Calculated properties

r²SCAN gives a single O atom inserted into amorphous Zr41Si11N48 (mean over cells, at the most stable site) (remark: a most stable site has a host atom moved to another place, and a lower one may have been missed; a learned potential made the glass) a d_min(O–host) of 1.85 Å and a number of host atoms coordinating O of 3.7.